Calculated properties

According to ωB97X-D3(BJ), the gas-phase abstraction Cu(hfac)(vtms) + CH3 → Cu(Si(CH2)(CH3)2(CHCH2))(hfac) + CH4 (hfac: hexafluoroacetylacetonate, vtms: vinyltrimethylsilane, SiC5H12) has a Hirshfeld atomic charge of copper in product 1 of 0.54 e, a C-H distance (new bond, second product) of 1.10 Å, a MBO of the newly formed C–H bond in product 2 of 1.00 and a Hirshfeld charge on C in the second product of -0.17 e.